Calculated properties

Within DFT (PBEsol), C replacing N (C_N) (site 2 of 2) in CrHf4N3 (P63/mmc) (16.7% C doping) (remark: doubtful) is found to have a net spin moment of the cell of 4.148 μB.
Within r2SCAN meta-GGA, the neutral S vacancy (V_S) (site 2 of 3) in CrLa3BeS7 (P63) (24-site supercell) (remark: not the ground state) is found to have a net spin moment of the cell of 8 μB and a largest spin moment on one atom of 3.396 μB.